Relaxed structures from a DFT study of trisilylamine adsorbed on bare Al(111)

They can include metastable forms and reference structures, such as a clean host or a free molecule. Learned potentials proposed many of the starting structures, and made any amorphous part.

A slab (Al64H9NSi3), relaxed in r2SCAN+rVV10 with the first 32 atoms held:
77
Lattice="11.281 0 0 -5.6405 9.7697 0 0 0 28" pbc="T T F"
Al 0 1.628 5
Al 2.82 1.628 5
Al 5.641 1.628 5
Al 8.461 1.628 5
Al -1.41 4.071 5
Al 1.41 4.071 5
Al 4.23 4.071 5
Al 7.051 4.071 5
Al -2.82 6.513 5
Al 0 6.513 5
Al 2.82 6.513 5
Al 5.641 6.513 5
Al -4.23 8.956 5
Al -1.41 8.956 5
Al 1.41 8.956 5
Al 4.23 8.956 5
Al 1.41 0.814 7.303
Al 4.23 0.814 7.303
Al 7.051 0.814 7.303
Al 9.871 0.814 7.303
Al 0 3.257 7.303
Al 2.82 3.257 7.303
Al 5.641 3.257 7.303
Al 8.461 3.257 7.303
Al -1.41 5.699 7.303
Al 1.41 5.699 7.303
Al 4.23 5.699 7.303
Al 7.051 5.699 7.303
Al -2.82 8.141 7.303
Al 0 8.141 7.303
Al 2.82 8.141 7.303
Al 5.641 8.141 7.303
Al 2.804 0.01 9.623
Al 5.625 0.011 9.613
Al 8.451 0.008 9.614
Al 11.27 0.006 9.626
Al 1.4 2.446 9.619
Al 9.858 2.447 9.617
Al 4.216 2.451 9.628
Al 7.035 2.451 9.622
Al -0.012 4.891 9.608
Al 2.812 4.89 9.616
Al 5.626 4.893 9.627
Al 8.444 4.891 9.613
Al -1.425 7.336 9.609
Al 1.399 7.335 9.608
Al 4.222 7.334 9.621
Al 7.034 7.336 9.621
Al -0.018 1.639 11.949
Al 8.442 1.639 11.945
Al -1.43 4.082 11.93
Al 1.394 4.08 11.929
Al -2.84 6.524 11.931
Al -0.019 6.524 11.935
Al 2.804 6.522 11.935
Al -1.428 8.968 11.937
Al 1.391 8.967 11.923
Al 4.213 8.965 11.95
Al 2.801 1.64 11.964
Al 5.622 1.639 11.953
Al 4.212 4.082 11.963
Al 7.032 4.082 11.953
Al 5.623 6.524 11.963
Al -4.248 8.966 11.961
H 1.259 4.305 14.895
H -2.545 6.54 14.905
H 1.292 8.717 14.897
H -1.141 4.186 15.302
H 2.596 6.696 15.294
H -1.446 8.678 15.306
N 0.004 6.52 15.606
Si 0.141 4.791 15.744
Si -1.562 7.265 15.75
Si 1.432 7.503 15.742
H 0.409 4.372 17.146
H 1.666 7.94 17.145
H -2.052 7.244 17.153

A slab (Al64H9NSi3), relaxed in r2SCAN+rVV10 with the first 32 atoms held:
77
Lattice="11.281 0 0 -5.6405 9.7697 0 0 0 28" pbc="T T F"
Al 0 1.628 5
Al 2.82 1.628 5
Al 5.641 1.628 5
Al 8.461 1.628 5
Al -1.41 4.071 5
Al 1.41 4.071 5
Al 4.23 4.071 5
Al 7.051 4.071 5
Al -2.82 6.513 5
Al 0 6.513 5
Al 2.82 6.513 5
Al 5.641 6.513 5
Al -4.23 8.956 5
Al -1.41 8.956 5
Al 1.41 8.956 5
Al 4.23 8.956 5
Al 1.41 0.814 7.303
Al 4.23 0.814 7.303
Al 7.051 0.814 7.303
Al 9.871 0.814 7.303
Al 0 3.257 7.303
Al 2.82 3.257 7.303
Al 5.641 3.257 7.303
Al 8.461 3.257 7.303
Al -1.41 5.699 7.303
Al 1.41 5.699 7.303
Al 4.23 5.699 7.303
Al 7.051 5.699 7.303
Al -2.82 8.141 7.303
Al 0 8.141 7.303
Al 2.82 8.141 7.303
Al 5.641 8.141 7.303
Al 2.806 0.011 9.611
Al 5.63 0.009 9.617
Al 8.45 0.006 9.625
Al 11.264 0.01 9.622
Al 7.039 2.446 9.614
Al 9.86 2.446 9.622
Al 1.395 2.451 9.628
Al 4.215 2.451 9.622
Al -0.009 4.889 9.614
Al 2.806 4.893 9.628
Al 5.623 4.893 9.611
Al 8.449 4.891 9.608
Al -1.421 7.334 9.609
Al 1.402 7.334 9.619
Al 4.213 7.337 9.624
Al 7.035 7.336 9.609
Al 5.622 1.639 11.945
Al -1.429 4.08 11.936
Al 7.033 4.081 11.921
Al -2.838 6.524 11.934
Al -0.017 6.523 11.927
Al 5.621 6.525 11.936
Al -4.251 8.967 11.929
Al -1.427 8.966 11.93
Al 1.392 8.966 11.95
Al -0.018 1.639 11.964
Al 2.801 1.64 11.951
Al 8.443 1.639 11.951
Al 1.391 4.081 11.962
Al 4.211 4.082 11.951
Al 2.801 6.524 11.964
Al 4.212 8.966 11.961
H 7.262 4.26 14.872
H -0.284 6.608 14.877
H -4.184 8.668 14.873
H -1.276 4.425 15.314
H 5.867 6.21 15.312
H -1.799 8.901 15.315
N -2.83 6.512 15.591
Si 7.076 5.457 15.734
Si -1.228 5.848 15.736
Si -3.056 8.231 15.735
H 6.885 4.992 17.134
H -0.733 5.915 17.137
H -3.364 8.626 17.136

A slab (Al64H9NSi3), relaxed in r2SCAN+rVV10 with the first 32 atoms held:
77
Lattice="11.281 0 0 -5.6405 9.7697 0 0 0 28" pbc="T T F"
Al 0 1.628 5
Al 2.82 1.628 5
Al 5.641 1.628 5
Al 8.461 1.628 5
Al -1.41 4.071 5
Al 1.41 4.071 5
Al 4.23 4.071 5
Al 7.051 4.071 5
Al -2.82 6.513 5
Al 0 6.513 5
Al 2.82 6.513 5
Al 5.641 6.513 5
Al -4.23 8.956 5
Al -1.41 8.956 5
Al 1.41 8.956 5
Al 4.23 8.956 5
Al 1.41 0.814 7.303
Al 4.23 0.814 7.303
Al 7.051 0.814 7.303
Al 9.871 0.814 7.303
Al 0 3.257 7.303
Al 2.82 3.257 7.303
Al 5.641 3.257 7.303
Al 8.461 3.257 7.303
Al -1.41 5.699 7.303
Al 1.41 5.699 7.303
Al 4.23 5.699 7.303
Al 7.051 5.699 7.303
Al -2.82 8.141 7.303
Al 0 8.141 7.303
Al 2.82 8.141 7.303
Al 5.641 8.141 7.303
Al 2.803 0.01 9.622
Al 5.626 0.011 9.61
Al 8.451 0.008 9.617
Al 11.269 0.006 9.626
Al 1.399 2.446 9.621
Al 9.859 2.446 9.616
Al 4.215 2.451 9.628
Al 7.035 2.451 9.621
Al -0.012 4.891 9.61
Al 2.811 4.89 9.615
Al 5.625 4.894 9.628
Al 8.443 4.892 9.61
Al -1.425 7.336 9.608
Al 1.398 7.334 9.61
Al 4.221 7.335 9.621
Al 7.033 7.337 9.622
Al 5.62 1.639 11.949
Al 8.442 1.639 11.946
Al -1.428 4.081 11.925
Al 1.39 4.08 11.934
Al 7.03 4.082 11.949
Al -2.841 6.525 11.931
Al -0.02 6.523 11.937
Al 2.801 6.524 11.933
Al -1.431 8.967 11.929
Al 1.392 8.965 11.928
Al -0.019 1.639 11.952
Al 2.801 1.639 11.964
Al 4.21 4.082 11.962
Al 5.621 6.524 11.964
Al -4.25 8.966 11.961
Al 4.211 8.966 11.952
H -1.397 4.309 15.02
H 2.504 6.472 15.042
H -1.313 8.77 15.005
H 1.323 4.34 15.123
H -2.653 6.398 15.093
H 1.121 8.814 15.132
N -0.074 6.517 15.58
Si -1.555 5.614 15.713
Si 1.449 5.688 15.733
Si -0.12 8.252 15.722
H -1.911 5.348 17.133
H -0.205 8.684 17.143
H 1.844 5.524 17.157

A slab (Al64H9NSi3), relaxed in r2SCAN+rVV10 with the first 32 atoms held:
77
Lattice="11.281 0 0 -5.6405 9.7697 0 0 0 28" pbc="T T F"
Al 0 1.628 5
Al 2.82 1.628 5
Al 5.641 1.628 5
Al 8.461 1.628 5
Al -1.41 4.071 5
Al 1.41 4.071 5
Al 4.23 4.071 5
Al 7.051 4.071 5
Al -2.82 6.513 5
Al 0 6.513 5
Al 2.82 6.513 5
Al 5.641 6.513 5
Al -4.23 8.956 5
Al -1.41 8.956 5
Al 1.41 8.956 5
Al 4.23 8.956 5
Al 1.41 0.814 7.303
Al 4.23 0.814 7.303
Al 7.051 0.814 7.303
Al 9.871 0.814 7.303
Al 0 3.257 7.303
Al 2.82 3.257 7.303
Al 5.641 3.257 7.303
Al 8.461 3.257 7.303
Al -1.41 5.699 7.303
Al 1.41 5.699 7.303
Al 4.23 5.699 7.303
Al 7.051 5.699 7.303
Al -2.82 8.141 7.303
Al 0 8.141 7.303
Al 2.82 8.141 7.303
Al 5.641 8.141 7.303
Al 5.619 0.008 9.593
Al 8.467 0.007 9.6
Al -1.405 2.438 9.597
Al 1.39 2.45 9.629
Al 4.204 2.441 9.612
Al 7.044 2.452 9.604
Al 0.003 4.915 9.619
Al 2.806 4.888 9.617
Al 5.622 4.895 9.608
Al 8.449 4.888 9.573
Al 1.391 7.317 9.612
Al 4.218 7.344 9.616
Al -4.235 7.364 9.606
Al -1.372 7.337 9.672
Al -2.848 9.738 9.682
Al -5.621 9.763 9.654
Al -2.856 6.473 11.812
Al 8.446 1.636 11.911
Al 2.797 1.68 11.929
Al 5.629 1.656 11.914
Al -1.428 4.084 11.868
Al 4.212 4.093 11.927
Al 7.026 4.075 11.904
Al 2.784 6.537 11.932
Al 5.616 6.53 11.914
Al 1.386 8.964 11.856
Al -0.013 1.653 11.956
Al 1.371 4.112 11.969
Al -1.397 9.01 11.972
Al 4.21 8.962 11.95
Al -4.273 8.99 12.22
Al -0.034 6.541 12.38
H -3.719 8.85 13.832
Si -2.032 7.967 14.172
N -0.412 6.851 14.37
H -1.754 4.545 14.542
H -2.959 6.83 14.492
H 0.856 9.163 14.724
H 2.183 7.138 14.958
Si 0.86 7.761 15.208
Si -0.805 5.393 15.305
H -1.877 8.779 15.422
H 0.45 4.636 15.549
H -1.407 5.787 16.601
H 0.573 7.729 16.665

A slab (Al64H9NSi3), relaxed in rev-vdW-DF2 with the first 32 atoms held:
77
Lattice="11.4311 0 0 -5.7155 9.8996 0 0 0 28.3724" pbc="T T F"
Al 0 1.65 5.066
Al 2.857 1.65 5.066
Al 5.716 1.65 5.066
Al 8.573 1.65 5.066
Al -1.429 4.125 5.066
Al 1.429 4.125 5.066
Al 4.286 4.125 5.066
Al 7.145 4.125 5.066
Al -2.857 6.6 5.066
Al 0 6.6 5.066
Al 2.857 6.6 5.066
Al 5.716 6.6 5.066
Al -4.286 9.075 5.066
Al -1.429 9.075 5.066
Al 1.429 9.075 5.066
Al 4.286 9.075 5.066
Al 1.429 0.825 7.4
Al 4.286 0.825 7.4
Al 7.145 0.825 7.4
Al 10.002 0.825 7.4
Al 0 3.3 7.4
Al 2.858 3.3 7.4
Al 5.716 3.3 7.4
Al 8.573 3.3 7.4
Al -1.429 5.775 7.4
Al 1.429 5.775 7.4
Al 4.286 5.775 7.4
Al 7.145 5.775 7.4
Al -2.857 8.249 7.4
Al 0 8.249 7.4
Al 2.858 8.249 7.4
Al 5.716 8.249 7.4
Al 2.865 0.001 9.735
Al 7.154 2.463 9.744
Al -2.847 4.942 9.732
Al 0.017 4.94 9.741
Al 5.718 4.944 9.735
Al -4.281 7.422 9.732
Al -1.417 7.419 9.732
Al 0.015 9.897 9.744
Al -1.416 2.463 9.752
Al 1.436 2.471 9.763
Al 4.293 2.471 9.752
Al 2.865 4.946 9.763
Al 1.446 7.42 9.752
Al 4.289 7.423 9.756
Al -5.712 9.898 9.755
Al 2.87 9.892 9.761
Al 0.021 1.638 12.147
Al 2.878 1.639 12.123
Al 5.736 1.638 12.116
Al 8.595 1.638 12.126
Al -1.408 4.111 12.093
Al 1.45 4.112 12.142
Al 4.306 4.113 12.123
Al 7.166 4.111 12.08
Al -2.836 6.587 12.095
Al 0.022 6.588 12.092
Al 2.879 6.587 12.147
Al 5.734 6.59 12.093
Al -4.269 9.064 12.092
Al -1.407 9.063 12.082
Al 1.45 9.062 12.126
Al 4.308 9.062 12.143
H 7.259 4.361 15.143
H -0.224 6.494 15.149
H -4.041 8.85 15.131
H -1.441 4.364 15.198
H 6.022 6.479 15.178
H -1.589 8.861 15.197
N -2.815 6.569 15.673
Si -1.296 5.709 15.831
Si 7.111 5.684 15.822
Si -2.83 8.315 15.824
H 6.748 5.447 17.255
H -0.913 5.524 17.266
H -2.873 8.745 17.257

A slab (Al64H9NSi3), relaxed in vdW-DF2 with the first 32 atoms held:
77
Lattice="11.5698 0 0 -5.7849 10.0198 0 0 0 28.7168" pbc="T T F"
Al 0 1.67 5.128
Al 2.892 1.67 5.128
Al 5.785 1.67 5.128
Al 8.678 1.67 5.128
Al -1.446 4.175 5.128
Al 1.446 4.175 5.128
Al 4.338 4.175 5.128
Al 7.231 4.175 5.128
Al -2.892 6.68 5.128
Al 0 6.68 5.128
Al 2.892 6.68 5.128
Al 5.785 6.68 5.128
Al -4.338 9.185 5.128
Al -1.446 9.185 5.128
Al 1.446 9.185 5.128
Al 4.338 9.185 5.128
Al 1.446 0.835 7.49
Al 4.338 0.835 7.49
Al 7.231 0.835 7.49
Al 10.124 0.835 7.49
Al 0 3.34 7.49
Al 2.892 3.34 7.49
Al 5.785 3.34 7.49
Al 8.678 3.34 7.49
Al -1.446 5.845 7.49
Al 1.446 5.845 7.49
Al 4.338 5.845 7.49
Al 7.231 5.845 7.49
Al -2.892 8.349 7.49
Al 0 8.349 7.49
Al 2.892 8.349 7.49
Al 5.785 8.349 7.49
Al -2.867 4.992 9.845
Al -1.418 7.503 9.845
Al -1.417 2.484 9.876
Al 1.47 2.492 9.886
Al 4.359 2.494 9.874
Al 7.254 2.485 9.861
Al 0.034 4.989 9.86
Al 2.917 4.995 9.886
Al 5.8 4.996 9.86
Al -4.322 7.505 9.85
Al 1.481 7.501 9.867
Al 4.357 7.503 9.882
Al -5.767 10.011 9.877
Al -2.871 10.015 9.857
Al 0.028 10.011 9.866
Al 2.92 10.004 9.882
Al 7.271 4.151 12.23
Al -2.85 6.657 12.224
Al 0.043 6.657 12.235
Al -4.299 9.163 12.248
Al -1.404 9.163 12.242
Al 0.043 1.647 12.313
Al 2.934 1.648 12.291
Al 5.824 1.648 12.276
Al 8.718 1.648 12.287
Al -1.405 4.15 12.255
Al 1.489 4.15 12.307
Al 4.38 4.151 12.292
Al 2.934 6.655 12.313
Al 5.825 6.656 12.267
Al 1.486 9.162 12.285
Al 4.38 9.161 12.31
H 7.644 4.415 15.419
H -0.186 6.65 15.413
H -4.003 8.776 15.436
H -1.133 4.518 16.08
H 6.269 6.302 16.075
H -1.672 9.02 16.063
N -2.701 6.615 16.297
Si 7.49 5.523 16.391
Si -1.066 5.966 16.39
Si -2.955 8.355 16.395
H 7.347 4.933 17.745
H -0.481 6.143 17.742
H -3.376 8.774 17.754
